Simulation summary

Calculations on Pt7Te13 [No. 143] with r²SCAN+rVV10 yield a net magnetization of 0.00 μB per atom. Calculations on CuMn2CrO6 [No. 12] with r²SCAN+U (remark: the magnetic order is undecided) yield a net magnetization of 0.90 μB per atom. With r2SCAN, we obtain for MgIn30MoO32 [No. 99] (remark: the magnetic order is undecided) a net magnetization of 0.03 μB per atom. With r2SCAN, we obtain for NiIr7 [Fm-3m] a net magnetization of 0.32 μB per atom. With r2SCAN, we obtain for MgRhSn2 [Pnma] a net magnetization of 0.00 μB per atom. Calculations on Ba4Mn3Po(PO4)8 [No. 2] with r²SCAN+U (remark: the magnetic order is undecided) yield a net magnetization of 0.06 μB per atom. With r2SCAN, we obtain for SrPbAlTaO6 [No. 216] a net magnetization of 0.00 μB per atom. With r2SCAN, we obtain for ordered SrGe0.125Si0.875P2 [No. 82] a net magnetization of 0.00 μB per atom.